compound & symmetry & case & functional & result \\
\hline
A15 InNb$_3$ & - & - & r2SCAN & mean density of states in a window of roughly ±0.4 eV centred on E$_F$ 1.249 states/eV per atom \\
Hf2TiCrN4 & P-3m1 & 1 + 1 superlattice & r2SCAN & mean density of states in a window of roughly ±0.4 eV centred on E$_F$ 0.313 states/eV per atom; spin polarisation of the electronic states near the Fermi level 6.94 %; highest spin magnetic moment among all atomic sites 2.562 Bohr magnetons \\
Ni$_6$MoNb & P2$_1$/m, #11 & (2,2) superlattice & WC & mean density of states in a window of roughly ±0.4 eV centred on E$_F$ 0.783 states/eV per atom \\
HfTiCN & P4/mmm, #123 & - & PBEsol & mean density of states in a window of roughly ±0.4 eV centred on E$_F$ 0.302 states/eV per atom \\